## silicon (001)-2x1 passivated with chlorine except at the sites involved, reaction PCl3(g) → PCl2* + Cl* (dissociative adsorption) at the two atoms of one dimer (bare Si and bare Si), 2.36 nm² cell
r2SCAN+rVV10 results
product bond length r(P–Si) for the newly formed bond: 2.33 angstrom
product bond length r(Cl–Si) for the newly formed bond: 2.06 angstrom